Task: estimate the hybrid DFT (HSE06) result for a Si dangling bond (backed by three Si, a centre of the Pb family) near the interface of SiO2/Si(001) interface (model 3) (distance from interface 1 into the Si: 0.9 Å) (remark: one site in one model; this method failed its lab check).
Answer: vertical level above valence band of Si (charge 0 to -1) 1.26 eV, relaxation energy after the vertical transition (charge 0 to -1) 0.41 eV, vertical level above valence band of Si (charge -1 to 0) 0.39 eV, relaxation energy after the vertical transition (charge -1 to 0) 0.46 eV and mass-weighted displacement ΔQ between the charge states (0/-1) 3.0 amu^½ Å

Q: What does hybrid DFT (HSE06) give for interstitial hydrogen near the Si4O5N2/Si(001) heterointerface (Δz = 0.1 Å into Si from interface 1, 1 N bonded in the +1 state, 1 Si in the -1 state) (remark: one site in one model; a metastable level; this method missed its lab check; includes rebonding)?
A: The vertical level above valence band of Si (charge -1 to 0) is 0.32 eV, the relaxation energy after the vertical transition (charge -1 to 0) is 0.48 eV and the mass-weighted displacement ΔQ between the charge states (0/-1) is 4.8 amu^½ Å.

Q: What does hybrid DFT (HSE06) give for a Si dangling bond (backed by three Si) near the interface of HfO2/nitrided SiO2 on Si(001) (0.5 Å from the bottom SiO2/Si(001) interface (interface 4), on the Si side) (remark: one site in one model; this method failed its lab check; includes rebonding)?
A: The vertical level above valence band of Si (charge +1 to 0) is 0.26 eV, the relaxation energy after the vertical transition (charge +1 to 0) is 0.25 eV and the mass-weighted displacement ΔQ between the charge states (+1/0) is 3.9 amu^½ Å.

Q: What does hybrid DFT (HSE06) give for a Si dangling bond (backed by two N and one O) near the interface of Si2N2O on Si(001) (3.5 Å into the amorphous Si2N2O from interface 1) (remark: one site in one model; one charge is only metastable; this method missed its lab check)?
A: The vertical level above valence band of Si (charge -1 to 0) is 0.17 eV, the relaxation energy after the vertical transition (charge -1 to 0) is 1.18 eV and the mass-weighted displacement ΔQ between the charge states (0/-1) is 2.0 amu^½ Å.

Q: What does hybrid DFT (HSE06) give for interstitial hydrogen near the Si3N4/Si(001) heterointerface (Δz = 1.0 Å into Si from interface 1, 1 N bonded in the +1 state, 1 Si in the -1 state) (remark: one site in one model; one charge is only metastable; this method missed its lab check; includes rebonding)?
A: The vertical level above valence band of Si (charge 0 to +1) is 0.38 eV, the relaxation energy after the vertical transition (charge 0 to +1) is 0.79 eV and the mass-weighted displacement ΔQ between the charge states (+1/0) is 5.6 amu^½ Å.

Q: What does hybrid DFT (HSE06) give for interstitial H near the interface of HfO2 on Si(001) (0.3 Å into the Si from interface 1, the upper (001) face of Si against HfO2, bonded to 1 O at charge +1, bonded to 2 Hf at charge -1) (remark: one site in one model; one charge is only metastable; a lower state of another sort isn't counted; its depth differs with its charge; this method missed its lab check; includes rebonding)?
A: The vertical level above valence band of Si (charge 0 to +1) is 0.19 eV, the relaxation energy after the vertical transition (charge 0 to +1) is 2.90 eV and the mass-weighted displacement ΔQ between the charge states (+1/0) is 8.8 amu^½ Å.